Compound  Space group  Theory  Computed band gap [eV]
Mg2Si2SbP3  C2  HSE  1.60
CaLu2O4  Pnma  an optimally tuned hybrid with spin-orbit coupling  6.25